First-principles data

formula & space group & method & strongest IR peak position [cm^-1] & band strength A of the most intense IR absorption [km/mol] & infrared intensity sum [km/mol] & highest longitudinal-optic (LO) polar mode frequency [cm^-1] \\
\hline
KPrTe4 & P4/nbm & r²SCAN+rVV10 and r²SCAN & 132 & 404 & 572 & 174 \\
Sn3WO6 & C2/c & r²SCAN+rVV10 and r²SCAN & 454 & 1096 & 11988 & 905 \\
BiTa7O19 & P-6c2 & r²SCAN & 267 & 6200 & 48644 & 992 \\
GaPTeSe3 & P1 & r²SCAN+rVV10 and r²SCAN & 372 & 212 & 1231 & 420 \\
ZnInGaSe4 & I-4 & r²SCAN+rVV10 and r²SCAN & 189 & 328 & 1272 & 270 \\
delafossite AgCrO2 & - & r²SCAN+U and HSE06 & 489 & 1711 & 2310 & 701 \\
Ru2AsP3 & Pm & r²SCAN & 283 & 1202 & 4927 & 485 \\
Y2MnCrO6 & P2_1/c & r²SCAN+U and HSE06 & 385 & 1419 & 9076 & 738 \\